Simulation summary

Experiment gives AgCl (Fm-3m) a = 5.556 Å (rock salt) and a density of 5.571 g/cm³ (chlorargyrite, X-ray). With PBE, we obtain for rock-salt AgCl (Fm-3m) a lattice constant a of 5.605 Å, a density of 5.405 g/cm³, a mean distance to the nearest neighbour of 2.803 Å and a mean distance from Cl to its 6 nearest neighbours of 2.803 Å.
With PBEsol, we obtain for orthorhombic ordered Ge0.125Si0.875 (Amm2) a lattice constant a of 3.872 Å, a lattice constant b of 7.732 Å and a lattice constant c of 10.93 Å.